Computed values

| formula | space group | method | volume [A^3/atom] |
|---|---|---|---|
| HfZr3S8 | P-4m2 | PBE | 20.8 |